Computed values

[DFT (PBEsol)] InSn₇ [I-42m, no. 121] (remark: without LO-TO splitting): highest-frequency Γ mode without LO–TO splitting = 141 cm-1
[PET-OMAD-S (machine-learned potential)] AlMoRh₂ [P4/mmm, no. 123]: G_Hill = 127.0 GPa, E_Hill = 322.2 GPa, c11 = 416.9 GPa, c12 = 109.7 GPa, c13 = 175.7 GPa, c33 = 328.0 GPa
[DFT (PBEsol)] Cu3VSSe3 [R3m]: static dielectric constant κ = 9.0
[HSE06+BSE] BaLi₂O₄Ti [I-42m, no. 121], +0.75% uniaxial strain along [001]: binding energy of the lowest zero-momentum exciton = 1.600 eV, lowest bright exciton energy = 4.910 eV, BSE refractive index at 589 nm = 2.020
[DFT (r2SCAN)] Au₃Rh₂ [I4/mmm, no. 139]: E_f = 0.17 eV atom⁻¹
[DFT (PBEsol)] alpha-BiBO [C2, no. 5]: θD from the mean sound velocity = 338.1 K
[MACE-MPA-0 (machine-learned potential)] CaPb₂SnTe₄ [P4/mmm, no. 123]: average volume per atom = 34.3 Å³/atom
[PET-OMAD-S (machine-learned potential)] Ag₂GaInSr [Imm2, no. 44] (remark: doubtful: it relaxed to a cell whose proportions differ from the given one's by over 8%; without LO-TO splitting): highest-frequency Γ mode without LO–TO splitting = 188 cm-1
[PET-OMat-S (machine-learned potential)] GdKTe₂ [R-3m, no. 166], +1.6% uniaxial strain along [0001], other dimensions held: strain energy Es = 1.086 meV per atom, uniaxial normal stress (compression negative) = 0.570 GPa
[MEAM (force field)] Co₃Fe₈Ni [C2/m, no. 12]: bulk modulus = 195 GPa
[rev-vdW-DF2] ordered PdSeI₀.₅Br₁.₅ [Pm, no. 6]: softest optical mode frequency at q = 0 (negative if unstable) = -27.97 cm-1
[r²SCAN+SOC] Mo₂PdSi₃ [Amm2, no. 38], on the lattice of Mo2GeSi3: near-Fermi-level density of states (DOS, window half-width ≈ 0.2 eV) = 0.720 states/eV per atom